Computed values

Task: estimate the HSE06 result for the (0 1 0) face of orthorhombic MgZn2S2Se (Imm2) (11.8 Å thin film).
Answer: surface formation energy 0.47 J/m²

Q: What does HSE06 give for the (1 1 0) face of monoclinic SrPSe3 (P2_1/c) (9.2 Å thin film) (remark: doubtful: it includes the strain energy of another functional's geometry)?
A: The surface formation energy is 0.52 J/m².

Q: What does PBEsol give for the (11-20) face of hexagonal Hf4GeC2P (P-6m2) (6.6 Å thin film)?
A: The surface formation energy is 2.49 J/m².

Q: What does PBEsol give for the (1 0 0) face of tetragonal Zr6PtPd (I4/mmm) (11.7 Å thin film)?
A: The surface formation energy is 1.77 J/m².

Task: estimate the vdW-DF3-opt1 result for the (0001) face of trigonal Cu4Al (P-3m1) (20.3 Å thin film) (remark: doubtful: it includes the strain energy of another functional's geometry).
Answer: surface formation energy 1.71 J/m²

Task: estimate the r2SCAN+SOC result for the (100) surface of SrIrSi (P4/nmm) (12.2 Å film).
Answer: surface formation energy 1.18 J/m²

Q: What does PET-OMat-S (machine-learned potential) give for the (1 1 0) face of full-Heusler TiMn2Al (10.4 Å thin film)?
A: The surface formation energy is 2.07 J/m².

Q: What does SevenNet-l3i5 (machine-learned potential) give for the (0 1 0) face of orthorhombic Ca2PtP (Amm2) (8.6 Å thin film)?
A: The surface formation energy is 0.72 J/m².

Task: estimate the PBEsol+D3(BJ) result for the (1 0 0) face of tetragonal CuIn2AsTe2 (I-4m2) (4.4 Å thin film) (remark: doubtful: it includes the strain energy of another functional's geometry).
Answer: surface formation energy 0.67 J/m²

Task: estimate the HISS result for the (0 1 0) face of orthorhombic ordered Rb0.6Li0.4I (Immm) (9.1 Å thin film) (remark: doubtful: it includes the strain energy of another functional's geometry).
Answer: surface formation energy 0.10 J/m²

Q: What does SOGGA give for the (110) surface of Sr4ZnIn3 (P4/mmm) (5.6 Å film) (remark: doubtful: it includes the strain energy of another functional's geometry)?
A: The surface formation energy is 0.58 J/m².

Q: What does LDA give for the (1 1 0) face of orthorhombic InGa2Sb3 (Cmc2_1) (8.6 Å thin film)?
A: The surface formation energy is 0.51 J/m².

Task: estimate the PBEsol result for the (3 1 1) face of gamma′-Ni3Al (4.2 Å thin film).
Answer: surface formation energy 2.67 J/m²

Task: estimate the PBEsol+D3 result for the (1 1 0) face of cubic BaF2 (4.3 Å thin film).
Answer: surface formation energy 0.58 J/m²
Experimentally, BaF2 (Fm-3m) has a surface energy of 0.28 J/m² (experimental).

Q: What does CHGNet 0.3.0 (machine-learned potential) give for the (1 1 0) face of orthorhombic In2NAs (Pmc2_1) (13.5 Å thin film)?
A: The surface formation energy is 0.19 J/m².

Q: What does LDA give for the (1 0 0) face of tetragonal Li2InSbSe4 (I-4m2) (11.1 Å thin film) (remark: doubtful: it includes the strain energy of another functional's geometry)?
A: The surface formation energy is 0.36 J/m².

Task: estimate the LDA result for the (100) surface of Rb2AgAuH6 (I4/mmm) (11.7 Å film) (remark: doubtful: it includes the strain energy of another functional's geometry).
Answer: surface formation energy 0.34 J/m²

Q: What does LDA give for the (0 0 1) face of cubic Nb3Al2C (P4_132) (8.8 Å thin film) (remark: doubtful: it includes the strain energy of another functional's geometry)?
A: The surface formation energy is 2.94 J/m².

Task: estimate the r2SCAN result for the (100) surface of Co2Pd6Ni (Fmmm) (3.8 Å film).
Answer: surface formation energy 1.84 J/m²

Task: estimate the r2SCAN result for the (0 1 0) face of orthorhombic Mg6Pd5Sn (Immm) (10.0 Å thin film).
Answer: surface formation energy 1.14 J/m²

Q: What does r2SCAN give for the (010) surface of HfNiSi3 (Cmmm) (10.1 Å film)?
A: The surface formation energy is 1.87 J/m².

Q: What does HSE06 give for the (10-10) face of rhombohedral Sc3Rh4Zn (R-3m) (3.8 Å thin film) (remark: doubtful: it includes the strain energy of another functional's geometry)?
A: The surface formation energy is 1.96 J/m².

Q: What does PET-OMat-S (machine-learned potential) give for the (010) surface of Pt5Cu (Cmmm) (5.8 Å film)?
A: The surface formation energy is 1.84 J/m².

Q: What does PBEsol give for the (11-20) face of rhombohedral ordered In0.2Ga0.8P (R3m) (5.9 Å thin film)?
A: The surface formation energy is 0.85 J/m².